Simulation summary

Q: What does PET-OMat-S (machine-learned potential) give for AlTaNb2 [#123]?
A: The lowest zone-centre optic mode frequency (negative when imaginary) is 145.5 cm^-1.

Q: What does PBEsol give for Li7Nb12N24 [P-1]?
A: The lowest zone-centre optic mode frequency (negative when imaginary) is 38.11 cm^-1.